Simulation summary

A neutral Sn atom on Ga's site in GaN(000-1) with adsorbed H (75% H coverage of the top-layer atoms, lateral cell area 1.05 nm²) was studied in HSE06-D3(BJ)//r²SCAN+rVV10 (remark: r2SCAN+rVV10 missed its lab check; its electronic state is in doubt; the polar slab has an unscreened field), where its energy change on moving the atom from the sixth layer to the second layer equals 0.00 eV and its ΔE(6→4), negative when favorable equals -0.14 eV.

A neutral Sb atom on N's site in clean InN(0001)-2×2 with In adatoms (1.30 nm² cell) was studied in RPBE//r²SCAN+rVV10 (remark: r2SCAN+rVV10 missed its lab check; includes a rearrangement of the surface; its electronic state is in doubt), where its energy change on moving the atom from the sixth layer to the second layer equals -2.10 eV and its ΔE(6→4), negative when favorable equals -0.57 eV.